First-principles data

[revTPSS] Na₂PbMnP₂O₈ (P-3m1): largest single-site spin moment (m_max) = 4.485 Bohr magnetons
[PBEsol] Co3Sn2Sb (P4/mmm) (remark: doubtful): electronic DOS in a window of about ±0.2 eV centered on the Fermi energy = 1.119 states/eV per atom
[r2SCAN] Pt₁₀GaPb (Pmmm): B0 = 226 GPa
[LDA+U] BiVCl₆ (R-3): net magnetization = 0.2 Bohr magnetons per atom
[r2SCAN] Ru₂Al₃ (I4/mmm), -0.5% biaxial strain parallel to (001): εzz (z normal to the (001) plane) = 0.390 %
[r2SCAN] CoAg₆Cu₅ (Immm): electronic DOS in a window of about ±0.4 eV centered on the Fermi energy = 0.294 states/eV per atom, spin polarization ratio near the Fermi energy = -9.47 %, largest single-site spin moment (m_max) = 2.010 Bohr magnetons
[r2SCAN] Mo5Mn3 (P4/mmm) (remark: doubtful): mean atomic volume = 15 Å3/atom
[CHGNet 0.3.0+D3(BJ) (machine-learned potential)] C₄H₂₁NO₆ (P2₁/m), under 1 GPa pressure: minimum optical phonon frequency ω_min at the Γ point (imaginary modes negative) = -36.80 cm⁻¹